DFT results

Calculations on a single Si adatom on monolayer 1T-PtS2 with r2SCAN+rVV10 yield a d_min(adatom–S) at the lowest-energy adsorption site of 2.24 Å, a height h at the preferred adsorption site, above the top atom of the clean surface of 1.47 Å, a Bader charge at the most stable site of 1.06 e and an unsigned Hirshfeld spin moment of the adatom in its ground-state adsorption site of 0.00 Bohr magnetons.